At the PBEsol, at 300 K with vibrations level, BaPbSn (P3m1, #156) shows an atomic volume at 300 K with phonon contributions (PBEsol) of 35.95 A^3/atom.